Simulation summary

Task: estimate the r2SCAN result for cubic Tl2ScInCl6 (Fm-3m).
Answer: V/N 31.9 Å3/atom

Q: What does r2SCAN give for tetragonal LiSrP (P4/nmm)?
A: The V/N is 21.8 Å3/atom.

Task: estimate the PBEsol result for rhombohedral CoCuSi4 (R-3m).
Answer: V/N 13.3 Å3/atom

Task: estimate the r2SCAN result for Lu2TeS2 (R-3m).
Answer: V/N 28.0 Å3/atom

Task: estimate the r2SCAN result for orthorhombic Sr2LaAlO5 (Ima2).
Answer: V/N 14.4 Å3/atom

Task: estimate the r2SCAN result for rhombohedral calcium silicofluoride (CaSiF6) (R3m).
Answer: V/N 17.7 Å3/atom

Task: estimate the r2SCAN+rVV10 result for Ti2GaN (P63/mmc).
Answer: V/N 12.8 Å3/atom

Task: estimate the r2SCAN result for orthorhombic Pb3OF4 (Imm2).
Answer: V/N 19.1 Å3/atom

Q: What does r2SCAN give for monoclinic Ca2InS2I3 (C2/m)?
A: The V/N is 36.6 Å3/atom.

Q: What does r2SCAN+rVV10 give for hexagonal Sr2Zn2I (P6_3/mmc)?
A: The V/N is 30.7 Å3/atom.

Q: What does r2SCAN+rVV10 give for orthorhombic SrNi2Si (Pmmn)?
A: The V/N is 18.1 Å3/atom.

Task: estimate the r2SCAN result for orthorhombic Ca3FeAs3 (Pnma).
Answer: V/N 24.1 Å3/atom